Calculations on the (11-20) surface of Co2PdNi (space group P-6m2) (3.8 Å film) with PET-OMat-S (machine-learned potential) yield a γ_surf of 2.04 J/m^2.

With GGA-PBEsol, we obtain for the (10-10) surface of NbIrCo (space group P63/mmc) (10.9 Å film) a γ_surf of 2.68 J/m^2.

With r2SCAN+D3(BJ), we obtain for a Cl_Se center in W₃TaS₆Se₂ (space group Pmm2) (substitution level 1/4) a substitution energy E_sub of -0.74 eV.

With r²SCAN, we obtain for the (10-10) ZnTi₆Te₂ surface (space group P-62m) (6.1 Å slab) a γ_surf of 1.34 J/m^2.

With r2SCAN+SOC, we obtain for the (110) Al₃PtTaTi surface (space group Amm2) (8.2 Å slab) an electronic DOS in a window of about ±0.2 eV centered on the Fermi energy of 0.602 states/eV per atom.

Calculations on Au₃Ba₄ (space group P-1) with r²SCAN yield a mean atomic volume of 42.4 Å³ per atom.

With r2SCAN+D3(BJ), we obtain for a neutral Hf vacancy in Hf2WTiO8 (space group C2) (36-atom cell) (remark: doubtful: the average over energy may be far from the value at the Fermi level itself, and can even change the other way) an electronic DOS in a window of about ±0.4 eV centered on the Fermi energy of 0.180 states/eV per atom.

Calculations on a V_La (q = 0) center in Au₆La (space group C2/c) (Au-rich case, periodic cell with 28 atoms) with HSE06 (remark: doubtful: it includes the strain energy of another functional's geometry) yield an energy of formation of 1.09 eV.

Calculations on a neutral In vacancy (site 4 of 4) in In4GaAs5 (space group Cm) (30-atom cell, from the pure elements) with PBEsol+D3(BJ) (remark: doubtful: it includes the strain energy of another functional's geometry) yield an energy of formation of 3.47 eV.

Calculations on the (100) CaSr₂BaSb₂O surface (space group I4mm) (12.3 Å slab) with r²SCAN yield a mean nearest-neighbour distance of 2.784 Å, a vertical distance between the film's topmost and bottommost nuclei of 10.58 Å and a closest atom–atom distance of 2.261 Å.

With r²SCAN, we obtain for the (11-20) ordered AlP₀.₅As₀.₅ surface (space group P-6m2) (7.3 Å slab) a γ_surf of 0.42 J/m^2.

With rVV10, we obtain for TaSe₂H (space group Cm) a Hill shear modulus of 30.78 GPa, an isotropic Young's modulus in the Voigt–Reuss–Hill (VRH) scheme of 77.37 GPa, a single-crystal elastic constant C11 of 187.4 GPa, a single-crystal elastic constant C12 of 55.85 GPa, a single-crystal elastic constant C13 of 12.99 GPa and a single-crystal elastic constant C33 of 50.18 GPa.

With LDA, we obtain for the (11-20) In₅NP₄ surface (space group R3m) (4.0 Å slab) a CBM depth below vacuum of 4.03 eV.

With HSE06+D3(BJ), we obtain for a sheet of Cu2Te (space group Cmcm) (1 layer) an electronic DOS in a window of about ±0.2 eV centered on the Fermi energy of 0.327 states/eV per atom.

Calculations on ordered Cd₀.₂₅Hg₀.₁₂₅Zn₀.₆₂₅S (space group Cm) with GGA-PBEsol yield a B0 of 70 GPa.

With MACE-MPA-0 (machine-learned potential), we obtain for Cd2MnNbO6 (space group C2) (remark: not the ground state) a mean atomic volume of 12.4 Å³ per atom.